According to PW6B95-D3(BJ)//ωB97X-D3(BJ), gas-phase ligand exchange between SiH3N(CH3)2 and Zn(C2H5)2 to give SiH2(CH2CH3)(N(CH3)2) and ZnH(C2H5) (remark: not checked against measurements) has an enthalpic barrier at 298 K from infinitely separated reactants along the singlet reaction path of 76.8 kJ mol⁻¹.
At the PBEsol ΔSCF on r2SCAN+rVV10 geometries level, a C atom (bonded to O and 2 C) of intact adsorbed hexafluoroacetylacetone (enol) on pristine C54 TiSi2(001) (surface coverage 0.64 nm⁻²) (remark: not checked against measurements; the thin slab distorts; the surface is metastable, as it has a lower form) shows a core-level C 1s binding-energy shift (relative to C bonded to O and 2 C in gaseous Hhfac, 1.23, 1.43 and 1.54 Å from its heavy neighbours, after adding the adsorbate-free surface's work function) of -4.15 eV.
According to DD-PBE0, substitutional N at the O site in a-InGaZnO with In:Ga:Zn = 2:1:2 (4-fold O site, pre-defect distances 1.93/1.93 Å to Zn and 2.16/2.22 Å to In) (remark: a learned potential made the glass; not checked against measurements, and a related check on crystals missed; one site in one model) has a reaction energy for filling the oxygen vacancy with ½N2 (charge state 0 → -1, Fermi level at the CBM, negative if favorable) of -0.31 eV and a reaction energy for filling the oxygen vacancy with ½N2 (charge state +2 → -1, Fermi level at the CBM, negative if favorable) of -1.27 eV.
According to HISS, Pd_Si in beta-silicon nitride in No. 176 (total magnetic moment 1 μB for q = -3 and 0 μB for q = -4) (remark: an unsure charge correction; such values missed their lab check) has a Franck–Condon relaxation energy in charge state -3 after a vertical transition from charge state -4 of 1.37 eV, a dimensionless Huang–Rhys coupling constant S for the defect relaxing in charge state -3 from its charge -4 geometry of 55, a 1D effective phonon energy ħΩ, charge -3, -3/-4 CCD of 22 meV, a Franck–Condon relaxation energy in charge state -4 after a vertical transition from charge state -3 of 1.63 eV, a dimensionless Huang–Rhys coupling constant S for the defect relaxing in charge state -4 from its charge -3 geometry of 41 and a 1D effective phonon energy ħΩ, charge -4, -3/-4 CCD of 36 meV.